| compound | system | theory | remark | C_Q (e²qQ/h) of ⁶⁷Zn [MHz] | electric-field-gradient (EFG) asymmetry η |
|---|---|---|---|---|---|
| a-InGaZnO₄ (low density, 5.24 g/cc) | Zn atom (bonded to 5 O; 2.50 Å from the defect) at interstitial H (charge -1; as a hydroxyl; nearest metals Zn at 2.5 Å, In at 2.7 Å, In at 2.9 Å, Zn at 3.0 Å and In at 3.4 Å) | DFT (r2SCAN) | such values missed their lab check; a learned potential made the glass; the structure isn't a minimum in HSE06; it may ionize in a larger cell; metals trap two of the electrons, and in HSE06 such forms are almost never as stable as charge +1 | -18.4 | 0.86 |